DFT results

Task: estimate the r²SCAN result for an O atom (neighbours Ga at 1.84 Å (which has 3 O), In at 2.14 Å (5 O), In at 2.17 Å (5 O); 2.83 Å from the defect) at interstitial H (charge -1; as H on metal; nearest metals Ga at 1.6 Å, Zn at 2.1 Å, Ga at 3.2 Å, Zn at 3.4 Å and In at 3.7 Å) in low-density amorphous InGaZnO4 (4.75 g/cm³) (remark: not checked against measurements; a learned potential made the glass; usually not the lowest form at this charge; without the cell's charged background, about 0.2 eV higher per unit of positive charge; with the core hole its sign may differ).
Answer: initial-state O 1s core-level shift (CLS) from the mean O binding energy in the defect-free film -0.75 eV and O 1s binding energy shift in the initial-state approximation, relative to the same atom without the defect -0.33 eV